First-principles data

gaseous PHBr2⁺, doublet, cation of: dibromophosphine
functional: ωB97X-D3(BJ)
zero-point energy: 0.316 eV

gaseous Hf(GeH3)Cl3⁺, doublet, cation of: trichloro(germyl)hafnium
functional: ωB97X-D3(BJ)
zero-point energy: 0.693 eV
lowest harmonic vibrational wavenumber: 36 1/cm
maximum harmonic vibrational wavenumber: 2258 1/cm

gaseous Pb(OH)⁺, singlet, cation of: hydroxolead
functional: ωB97X-D3(BJ)
zero-point energy: 0.301 eV

gaseous Y(SMe)3⁻, doublet, anion of: tris(methanethiolato)yttrium
functional: ωB97X-D3(BJ)
zero-point energy: 3.159 eV

gaseous NbOCl3⁻, doublet, anion of: trichlorooxoniobium
functional: ωB97X-D3(BJ)
zero-point energy: 0.163 eV
lowest harmonic vibrational wavenumber: 55 1/cm
maximum harmonic vibrational wavenumber: 1016 1/cm

gaseous GeH3(NEtMe), name: (ethylmethylamino)germane
functional: ωB97X-D3(BJ)
zero-point energy: 3.670 eV

gaseous BCl2(NH3), name: amminedichloroboron
functional: ωB97X-D3(BJ)
zero-point energy: 1.256 eV
lowest harmonic vibrational wavenumber: 194 1/cm
maximum harmonic vibrational wavenumber: 3591 1/cm

gaseous GaMe(PH3)⁺, doublet, cation of: methyl(phosphine)gallium
functional: ωB97X-D3(BJ)
zero-point energy: 1.700 eV

gaseous Ir(SiH3), name: (silyl)iridium
functional: ωB97X-D3(BJ)
zero-point energy: 0.667 eV
lowest harmonic vibrational wavenumber: 374 1/cm
maximum harmonic vibrational wavenumber: 2194 1/cm

gaseous AlCl2(Me-amd)⁺, doublet, cation of: dichloro(N,N'-dimethylacetamidinato)aluminium
functional: ωB97X-D3(BJ)
zero-point energy: 3.660 eV

gaseous TiF4, name: titanium tetrafluoride
functional: ωB97X-D3(BJ)
zero-point energy: 0.261 eV
lowest harmonic vibrational wavenumber: 189 1/cm
maximum harmonic vibrational wavenumber: 809 1/cm

gaseous Cu(NEtMe)⁺, doublet, cation of: (ethylmethylamido)copper
functional: ωB97X-D3(BJ)
zero-point energy: 2.963 eV

gaseous GeMe(NMe2)⁻, doublet, anion of: (dimethylamido)(methyl)germanium
functional: ωB97X-D3(BJ)
zero-point energy: 3.165 eV

gaseous RhI2⁺, triplet, rearranged, cation of: rhodium diiodide
functional: ωB97X-D3(BJ)
zero-point energy: 0.031 eV

gaseous YCl2(NEtMe)⁺, doublet, rearranged, cation of: dichloro(ethylmethylamido)yttrium
functional: ωB97X-D3(BJ)
zero-point energy: 3.022 eV

gaseous Si(NMe2)2(OH), name: bis(dimethylamido)(hydroxo)silicon
functional: ωB97X-D3(BJ)
zero-point energy: 4.920 eV

gaseous PH2(OSiMe3)⁺, doublet, cation of: (trimethylsiloxy)phosphine
functional: ωB97X-D3(BJ)
zero-point energy: 3.658 eV

gaseous ZrCl2(NEt2)⁻, singlet, anion of: dichloro(diethylamido)zirconium
functional: ωB97X-D3(BJ)
zero-point energy: 3.818 eV

gaseous IF5, name: iodine pentafluoride
functional: ωB97X-D3(BJ)
zero-point energy: 0.321 eV
lowest harmonic vibrational wavenumber: 189 1/cm
maximum harmonic vibrational wavenumber: 723 1/cm

gaseous YHEt2⁻, doublet, rearranged, anion of: diethylhydridoyttrium
functional: ωB97X-D3(BJ)
zero-point energy: 3.504 eV

gaseous SiH2(SMe)⁻, singlet, anion of: dihydrido(methanethiolato)silicon
functional: ωB97X-D3(BJ)
zero-point energy: 1.458 eV
lowest harmonic vibrational wavenumber: 153 1/cm
maximum harmonic vibrational wavenumber: 3122 1/cm

gaseous ClNO, name: nitrosyl chloride
functional: ωB97X-D3(BJ)
zero-point energy: 0.182 eV

gaseous WSCl2⁺, doublet, cation of: dichlorosulfidotungsten
functional: ωB97X-D3(BJ)
zero-point energy: 0.121 eV

gaseous ZnF⁻, singlet, anion of: zinc monofluoride
functional: ωB97X-D3(BJ)
zero-point energy: 0.024 eV
ω_harm: 391 1/cm